According to DFT-r2SCAN, an O atom (bonded to 2 Ga and 1 Zn at 1.86 to 1.98 Å) in non-crystalline In–Ga–Zn oxide with [In]:[Ga]:[Zn] = 1:3:2 (undefected host, quenched structure no. 5) (remark: such values missed their lab check; a learned potential made the glass) has a quadrupole coupling C_Q of ¹⁷O of 5.29 MHz and a field-gradient asymmetry η of 0.57.
At the HSE06 on r2SCAN geometries level, an O atom (bonded to 2 In and 1 Ga; 2.79 Å from the defect) at interstitial H (charge -1; as H on metal; nearest metals In at 1.8 Å, Zn at 2.3 Å, In at 2.8 Å, Zn at 3.0 Å and Zn at 3.1 Å) in amorphous In-Ga-Zn oxide (In:Ga:Zn = 4:2:3) (remark: such values missed their lab check; a learned potential made the glass; usually not the lowest form at this charge) shows a quadrupole coupling C_Q of ¹⁷O of 4.72 MHz.
At the DFT-r2SCAN level, an O atom (bonded to 2 In and 1 Ga; 3.17 Å from the defect) at an O vacancy (charge 0; the missing O was bonded to 2 Ga and 1 Zn; nearest metals Ga at 1.6 Å, Zn at 1.6 Å, Ga at 1.7 Å, Zn at 3.1 Å and In at 3.3 Å) in amorphous form of InGaZnO4 (remark: such values missed their lab check; a learned potential made the glass) shows a quadrupole coupling C_Q of ¹⁷O of 4.91 MHz and a field-gradient asymmetry η of 0.71.
At the LAK on r2SCAN geometries level, an O atom (bonded to 1 In and 2 Ga; 2.94 Å from the defect) at an O vacancy holding one H (charge +1; as H on metal; the missing O was bonded to 3 Ga; nearest metals Ga at 1.8 Å, Ga at 2.0 Å, Ga at 2.1 Å, Ga at 2.8 Å and Ga at 3.4 Å) in non-crystalline In–Ga–Zn oxide with [In]:[Ga]:[Zn] = 1:4:1 (remark: such values missed their lab check; a learned potential made the glass) shows a quadrupole coupling C_Q of ¹⁷O of 5.59 MHz.
According to DFT-r2SCAN, an O atom (bonded to 4 Ga at 1.85 to 2.12 Å) in amorphous Ga2O3 (defect-free, quenched sample 2) (remark: such values missed their lab check; a learned potential made the glass) has a quadrupole coupling C_Q of ¹⁷O of -2.16 MHz and a field-gradient asymmetry η of 0.61.
According to DFT-r2SCAN, an O atom (bonded to 3 In at 2.08 to 2.24 Å) in amorphous In-Ga oxide (In:Ga = 3:1) (defect-free, quenched sample 1) (remark: such values missed their lab check; a learned potential made the glass) has a quadrupole coupling C_Q of ¹⁷O of -3.90 MHz and a field-gradient asymmetry η of 0.58.
At the LAK on r2SCAN geometries level, an O atom (bonded to 2 In and 1 Ga at 1.88 to 2.08 Å) in non-crystalline In–Ga–Zn oxide with [In]:[Ga]:[Zn] = 10:1:1 (undefected host, quenched structure no. 2) (remark: such values missed their lab check; a learned potential made the glass) shows a quadrupole coupling C_Q of ¹⁷O of 2.06 MHz.
At the HSE06 on r2SCAN geometries level, an O atom (bonded to 1 In, 1 Ga and 2 Zn at 1.85 to 2.43 Å) in non-crystalline In–Ga–Zn oxide with [In]:[Ga]:[Zn] = 3:1:2 (undefected host, quenched structure no. 3) (remark: such values missed their lab check; a learned potential made the glass) shows a quadrupole coupling C_Q of ¹⁷O of -3.97 MHz.
According to HSE06 on r2SCAN geometries, an O atom (bonded to 4 Zn; 3.37 Å from the defect) at an O vacancy holding one H (charge -1; as H on metal; the missing O was bonded to 4 Zn; nearest metals Zn at 1.6 Å, Zn at 1.8 Å, Zn at 1.9 Å, Zn at 2.1 Å and Zn at 2.9 Å) in amorphous Ga-Zn oxide (Ga:Zn = 1:2) (remark: such values missed their lab check; a learned potential made the glass; it may ionize in a larger cell; metals trap two of the electrons, and in HSE06 such forms are almost never as stable as charge +1) has a quadrupole coupling C_Q of ¹⁷O of -2.64 MHz.
At the HSE06 on r2SCAN geometries level, an O atom (bonded to 2 In, 1 Ga and 1 Zn at 1.91 to 2.24 Å) (the lower in coupling of 2 such) in non-crystalline In–Ga–Zn oxide with [In]:[Ga]:[Zn] = 3:1:1 (undefected host, quenched structure no. 1) (remark: such values missed their lab check; a learned potential made the glass; the sign means little, as η is near 1) shows a quadrupole coupling C_Q of ¹⁷O of -1.96 MHz.
At the LAK on r2SCAN geometries level, an O atom (bonded to 2 In and 1 Ga; to 2 In, 1 Ga and 1 Zn without the defect; 2.78 Å from the defect) at an O vacancy holding one H (charge +1; as H on metal; the missing O was bonded to 3 In and 1 Ga; nearest metals Ga at 1.9 Å, In at 2.2 Å, In at 2.4 Å, In at 2.5 Å and Ga at 3.4 Å) in non-crystalline In–Ga–Zn oxide with [In]:[Ga]:[Zn] = 2:1:2 (remark: such values missed their lab check; a learned potential made the glass) shows a quadrupole coupling C_Q of ¹⁷O of 3.36 MHz.
At the DFT-r2SCAN level, an O atom (bonded to 3 In and 1 Ga; 2.90 Å from the defect) at an O vacancy holding one H (charge -1; as H on metal; the missing O was bonded to 3 In and 1 Zn; nearest metals Ga at 1.6 Å, In at 1.7 Å, In at 2.4 Å, Zn at 3.0 Å and In at 3.6 Å) in non-crystalline In–Ga–Zn oxide with [In]:[Ga]:[Zn] = 2:1:1 (remark: such values missed their lab check; a learned potential made the glass; metals trap two of the electrons, and in HSE06 such forms are almost never as stable as charge +1) shows a quadrupole coupling C_Q of ¹⁷O of 2.54 MHz and a field-gradient asymmetry η of 0.49.
According to DFT-r2SCAN, an O atom (bonded to 1 In and 2 Zn; to 1 In and 3 Zn without the defect; 3.40 Å from the defect) at interstitial H (charge -1; as a hydroxyl; nearest metals Zn at 2.5 Å, Zn at 2.6 Å, In at 2.7 Å, In at 2.9 Å and Zn at 2.9 Å) in non-crystalline In–Ga–Zn oxide with [In]:[Ga]:[Zn] = 2:1:3 (remark: such values missed their lab check; a learned potential made the glass; it may ionize in a larger cell; metals trap two of the electrons, and in HSE06 such forms are almost never as stable as charge +1) has a quadrupole coupling C_Q of ¹⁷O of 3.24 MHz and a field-gradient asymmetry η of 0.58.
According to LAK on r2SCAN geometries, an O atom (bonded to 2 In and 1 Ga; 3.30 Å from the defect) at an O vacancy holding two H (charge 0; as two H on metals; the missing O was bonded to 4 Ga; nearest metals Ga at 1.6 Å, Ga at 2.1 Å, Ga at 2.3 Å, Ga at 2.3 Å and Ga at 3.2 Å) in amorphous InGaO_x (In/Ga = 1/2) (remark: such values missed their lab check; a learned potential made the glass) has a quadrupole coupling C_Q of ¹⁷O of 4.00 MHz.
At the HSE06 on r2SCAN geometries level, an O atom (neighbours In at 2.09 Å (which has 6 O), In at 2.11 Å (6 O), In at 2.24 Å (5 O), In at 2.26 Å (6 O); 3.19 Å from the defect) at an O vacancy (charge +2; the missing O was bonded to 1 In and 2 Ga; nearest metals Ga at 1.9 Å, In at 2.5 Å, Ga at 2.7 Å, In at 3.4 Å and Ga at 3.5 Å) in amorphous In-Ga oxide (In:Ga = 1:1) (remark: such values missed their lab check; a learned potential made the glass; includes a lasting rearrangement of the glass; the sign means little, as η is near 1) shows a quadrupole coupling C_Q of ¹⁷O of 3.17 MHz and a field-gradient asymmetry η of 0.93.
At the LAK on r2SCAN geometries level, an O atom (bonded to 2 In and 2 Zn; 2.79 Å from the defect) at interstitial H (charge +1; as a hydroxyl; nearest metals Zn at 2.3 Å, In at 2.6 Å, In at 2.8 Å, In at 2.9 Å and Zn at 3.2 Å) in amorphous InZnO_x (In/Zn = 1/2) (remark: such values missed their lab check; a learned potential made the glass) shows a quadrupole coupling C_Q of ¹⁷O of 2.45 MHz.
According to HSE06 on r2SCAN geometries, an O atom (bonded to 2 In and 2 Zn at 1.97 to 2.24 Å) in amorphous InZnO_x (In/Zn = 1/3) (undefected host, quenched structure no. 4) (remark: such values missed their lab check; a learned potential made the glass) has a quadrupole coupling C_Q of ¹⁷O of -2.18 MHz.
According to HSE06 on r2SCAN geometries, an O atom (bonded to 2 In and 2 Zn; 3.05 Å from the defect) at an O vacancy (charge 0; the missing O was bonded to 2 In and 1 Ga; nearest metals Ga at 1.5 Å, In at 1.8 Å, Zn at 3.2 Å, In at 3.3 Å and Zn at 3.4 Å) in non-crystalline In–Ga–Zn oxide with [In]:[Ga]:[Zn] = 5:1:6 (remark: such values missed their lab check; a learned potential made the glass; includes a lasting rearrangement of the glass) has a quadrupole coupling C_Q of ¹⁷O of 2.09 MHz.
At the HSE06 on r2SCAN geometries level, an O atom (bonded to 2 Ga and 1 Zn; 2.71 Å from the defect) at an O vacancy holding one H (charge +1; as H on metal; the missing O was bonded to 2 Ga and 2 Zn; nearest metals Zn at 1.6 Å, Zn at 1.9 Å, Ga at 3.1 Å, Zn at 3.1 Å and Ga at 3.2 Å) in amorphous GaZnO_x (Ga/Zn = 1/1) (remark: such values missed their lab check; a learned potential made the glass; includes a lasting rearrangement of the glass) shows a quadrupole coupling C_Q of ¹⁷O of 5.73 MHz.
At the HSE06 on r2SCAN geometries level, an O atom (bonded to 3 In; 3.79 Å from the defect) at an O vacancy holding two H (charge +2; as one H on metal and a hydroxyl; the missing O was bonded to 2 In and 1 Zn; nearest metals Zn at 1.9 Å, In at 2.0 Å, In at 2.3 Å, In at 3.2 Å and In at 3.4 Å) in amorphous InZnO_x (In/Zn = 1/1) (remark: such values missed their lab check; a learned potential made the glass) shows a quadrupole coupling C_Q of ¹⁷O of 5.67 MHz.